First-principles data

According to r²SCAN+rVV10, Ge3S5 in R-3m has a ΔHf of -0.14 eV/atom.
According to r²SCAN+rVV10, SnCu2PS4F in P212121 has a ΔHf of -0.71 eV/atom.
At the r2SCAN meta-GGA level, NaPb3PmO5 in P21/m shows a ΔHf of -1.86 eV/atom.
According to r2SCAN meta-GGA, SmGdCrNiSi4 in Pmmn has a ΔHf of -0.73 eV/atom.
At the r2SCAN meta-GGA level, TaGaO2 in P21/m shows a ΔHf of -2.15 eV/atom.
According to r2SCAN meta-GGA, TaHf2C in P-1 has a ΔHf of -0.53 eV/atom.
At the r2SCAN meta-GGA level, Be36VTa8Mg2C28 in P4/mmm shows a ΔHf of -0.34 eV/atom.
At the r2SCAN meta-GGA level, YFeScCrN4 in P21212 shows a ΔHf of -1.18 eV/atom.